Computed values

A surface Al atom (bonded to 3 O, and to O of the adsorbate; 0.2 Å below the adsorbate-free surface's top heavy atom) beside intact adsorbed EtOH on bare amorphous Al2O3 (coverage 0.90 per nm²) was studied in HSE06 ΔSCF on r2SCAN+rVV10 geometries (remark: one small patch, and a learned potential made the glass; at best metastable, as a reacted form is lower), where its XPS chemical shift of Al 2p3/2 from the substrate component equals -0.49 eV.